Simulation summary

Au<sub>2</sub>LiNaPb<sub>2</sub>Te<sub>4</sub> (P2), uniaxial strain ε = -2% along [100] | TASK | calculated VBM–CBM gap 1.7 eV
CuNb (P4/mmm) | r²SCAN | density of states within about 0.2 eV of the Fermi energy 0.839 states/eV per atom | Fermi velocity averaged over the Fermi surface 5.178 10⁵ m/s | direction-averaged ω<sub>p</sub> 7.449 eV | ω<sub>p</sub> (basal plane) 8.283 eV | ħω_p,c 5.410 eV | orientationally averaged ρλ figure of merit 5.909 10⁻¹⁶ Ω m²
GaHgS<sub>2</sub> (I4/mcm) | HSE06 (remark: without LO-TO splitting) | highest Γ-point phonon frequency 353 cm⁻¹
Pb<sub>3</sub>S<sub>2</sub>Se<sub>4</sub>Sn<sub>3</sub> (C2), (010) biaxial strain, ε = +0.5% | r2SCAN+SOC | average volume per atom 28 A^3/atom
Bi<sub>2</sub>O<sub>7</sub>Sr<sub>2</sub> (Imma), under biaxial strain of +1% in the (010) plane, other dimensions fixed | r2SCAN+D4 | calculated minimum vertical band gap 0.942 eV
Cd<sub>3</sub>Ga<sub>2</sub>InP<sub>3</sub>Se<sub>3</sub> (Cm) | rMS-RPBEl | enthalpy of formation -0.4 eV atom⁻¹
MgZnO2 (Pmn21), +1.6% biaxial strain in the (001) plane | r²SCAN | average volume per atom 12 A^3/atom
Cd<sub>6</sub>S<sub>5</sub>Se (R3m) | PBEsol | C<sub>13</sub> 42.83 GPa | C<sub>33</sub> 93.65 GPa | C<sub>44</sub> 14.65 GPa | Voigt-Reuss-Hill Poisson ratio ν<sub>VRH</sub> 0.369 | longitudinal sound speed in the polycrystalline material 4.055 km/s | S-wave velocity of the polycrystalline material 1.850 km/s